Calculated properties

MgZnO2 (space group No. 15); DFT-LDA (remark: doubtful: it includes the strain energy of another functional's geometry); relative energy vs. C2/m ordering: -0.036 meV/atom